Computed values

rev-vdW-DF2 predicts that a lone Al adatom on H/Si(111) with every first-layer Si atom bearing one H (adsorbed without reacting with the surface) (remark: the same calculation in r2SCAN+rVV10 missed its lab check) has an E_bind vs. free atom (> 0 if bound) of 0.87 eV. RPBE gives one adsorbed W atom on the bare (100) surface of TiN (adsorbed without reacting with the surface) (remark: the same calculation in r2SCAN+rVV10 missed its lab check) an E_bind vs. free atom (> 0 if bound) of 2.78 eV. HSE06+D3(BJ)//r2SCAN+rVV10 gives Mo/1T-HfS2 monolayer (single adatom) (adsorbed without reacting with the surface) (remark: the same calculation in r2SCAN+rVV10 missed its lab check) an E_bind vs. free atom (> 0 if bound) of 3.31 eV. DFT (PBEsol) predicts that a manganese adatom on copper (111) (adsorbed without reacting with the surface) (remark: the same calculation in r2SCAN+rVV10 missed its lab check) has an E_bind vs. free atom (> 0 if bound) of 2.85 eV. DFT (PBEsol) predicts that an adsorbed Au monomer on the clean (001) surface of beta-Mo2N (adsorbed without reacting with the surface) (remark: the same calculation in r2SCAN+rVV10 missed its lab check) has an E_bind vs. free atom (> 0 if bound) of 3.97 eV. DFT (PBEsol) gives one adsorbed Mo atom on the bare (100) surface of TiC (adsorbed without reacting with the surface) (remark: the same calculation in r2SCAN+rVV10 missed its lab check) an E_bind vs. free atom (> 0 if bound) of 4.44 eV. DFT (PBEsol) gives one adsorbed Rh atom on the bare (100) surface of ZrN (adsorbed without reacting with the surface) (remark: the same calculation in r2SCAN+rVV10 missed its lab check) an E_bind vs. free atom (> 0 if bound) of 5.23 eV. HSE06+D3(BJ)//r2SCAN+rVV10 gives an adsorbed W monomer on the clean (0001) surface of beta-Si3N4 (adsorbed without reacting with the surface) (remark: the same calculation in r2SCAN+rVV10 missed its lab check; the surface is metastable, as it has a lower form) an E_bind vs. free atom (> 0 if bound) of 6.85 eV. rev-vdW-DF2 predicts that a single W adatom on a WSe2 monolayer (adsorbed without reacting with the surface) (remark: the same calculation in r2SCAN+rVV10 missed its lab check; rests on an intact structure that is metastable against reacting with the surface) has an E_bind vs. free atom (> 0 if bound) of 1.33 eV. DFT (PBEsol) predicts that a single Bi adatom on bare monoclinic HfO2(-111) (unreacted with the surface) (remark: the same calculation in r2SCAN+rVV10 missed its lab check) has an E_bind vs. free atom (> 0 if bound) of 1.05 eV. r2SCAN+rVV10 gives a single Ru adatom on θ-TaN(0001), with a full layer of NH in the places of the next N (adsorbed without reacting with the surface) (remark: this method missed its lab check; the program warned about an electronic state; the slab's magnetism may be an artefact; an idealized termination) an E_bind vs. free atom (> 0 if bound) of 2.52 eV. HSE06+D3(BJ)//r2SCAN+rVV10 predicts that one adsorbed Ir atom on the bare (110) surface of InP (adsorbate–surface reactions permitted) (remark: the same calculation in r2SCAN+rVV10 missed its lab check; an atom lies within the surface; it reacts with the surface, and a lower structure may well be missing) has an E_bind vs. free atom (> 0 if bound) of 4.87 eV. HSE06+D3(BJ)//r2SCAN+rVV10 gives a single Ir adatom on a MoTe2 monolayer (adsorbed without reacting with the surface) (remark: the same calculation in r2SCAN+rVV10 missed its lab check) an E_bind vs. free atom (> 0 if bound) of 3.42 eV. r2SCAN+rVV10 predicts that a single Rh adatom on α-cristobalite SiO2(101) with 2.4 OSiMe3 and 2.4 OH per nm² (adsorbed without reacting with the surface) (remark: this method missed its lab check; an atom lies within the surface; rests on an intact structure that is metastable against reacting with the surface) has an E_bind vs. free atom (> 0 if bound) of 1.76 eV. rev-vdW-DF2 gives one adsorbed Sn atom on the bare (10-10) surface of GaN (adsorbed without reacting with the surface) (remark: the same calculation in r2SCAN+rVV10 missed its lab check; the program warned about an electronic state) an E_bind vs. free atom (> 0 if bound) of 2.89 eV. DFT (PBEsol) predicts that Ni/1T-SnS2 monolayer (single adatom) (adsorbate–surface reactions permitted) (remark: the same calculation in r2SCAN+rVV10 missed its lab check; it reacts with the surface, and a lower structure may well be missing) has an E_bind vs. free atom (> 0 if bound) of 5.24 eV.